Computed values

BaLa5Bi6 [#12]
functional: r²SCAN+rVV10
DOS at the Fermi level (SOC included): 0.32 per eV per atom

Ba2PtGa [#160]
functional: r²SCAN+rVV10
DOS at the Fermi level (SOC included): 0.85 per eV per atom

Rb5IrO6 [C2/m]
functional: DFT (r2SCAN)
DOS at the Fermi level (SOC included): 0.28 per eV per atom

Ba2GaIrO6 [#225]
functional: DFT (r2SCAN)
DOS at the Fermi level (SOC included): 0.23 per eV per atom

Ba6RhSe2I3 [#12]
functional: r²SCAN+rVV10
DOS at the Fermi level (SOC included): 0.46 per eV per atom